ordered Sr2Si0.5Ge0.5O4 in No. 65 | AM05 (remark: doubtful) | hole effective mass mh* harmonically averaged over directions: 1.376 m₀
ordered In0.375Ga0.375Al0.25P in No. 6 | r2SCAN | lattice parameter a: 6.901 Å | b: 3.978 Å | length of lattice vector c: 13.21 Å
Hf2MnO3 (hafnium manganese oxide) in No. 190 | PBEsol+SOC | magnetization M: 0.54 μ_B/atom
Sc4SbTe3 in I4/mmm | PBEsol | calculated bandgap energy: 0.00 eV
ordered Zr3In0.5Al0.5 in No. 200, neutral In vacancy, 32-atom cell | rMS-RPBEl | density of states within about 0.4 eV of the Fermi energy: 1.154 states/eV per atom
ordered GeTe0.75S0.25Se in No. 1 | HSE06+D3(BJ) | calculated bandgap energy: 1.38 eV
Mn2NiPd intermetallic in No. 123 | r2SCAN+rVV10 (remark: doubtful: it relaxed to a cell whose proportions differ from the given one's by over 8%) | density of states within about 0.4 eV of the Fermi energy: 0.387 states/eV per atom | spin polarisation in the vicinity of the Fermi level: -26.13 % | highest spin magnetic moment among all atomic sites: 3.997 Bohr magnetons
Ruddlesden–Popper NaPrTiO4, (100) surface, 7.4 Å film | PBEsol | average nearest-neighbor distance ⟨dNN⟩: 2.007 Å | height difference between the highest and lowest nuclei in the film: 6.101 Å | closest atom–atom distance: 1.721 Å
L21 VNi2Al | HSE06 | density of states within about 0.2 eV of the Fermi energy: 0.449 states/eV per atom | Fermi-surface average of vF: 4.383 10⁵ m/s
CaCuIn in P31m, neutral Cu vacancy (next to 3 Ca and 6 In), 27-atom cell | LDA | density of states within about 0.4 eV of the Fermi energy: 0.566 states/eV per atom
D019 Fe3Ga in P63/mmc, Ni substituting for Fe, 1 in 18 | PBEsol | energy of substitution: -0.15 eV
La4Ga2Al intermetallic in No. 166, Tl incorporated on the Ga sublattice, 1 in 8 | BLYP | density of states within about 0.4 eV of the Fermi energy: 0.992 states/eV per atom
NiCuS4 in C2/c | HSE06 (remark: doubtful: it includes the strain energy of another functional's geometry) | formation enthalpy: -0.16 eV per atom
rutile CrO2 in P42/mnm, (100) surface, 4.4 Å film | vdW-DF-cx | magnetization M: 0.67 μ_B/atom
CaNi4Sb2 (calcium nickel antimonide) in No. 136 | PBEsol | density of states within about 0.4 eV of the Fermi energy: 0.856 states/eV per atom
Ag2RhBr6 in P-31m, neutral O interstitial, 27-atom cell | r2SCAN+rVV10 | density of states within about 0.4 eV of the Fermi energy: 0.710 states/eV per atom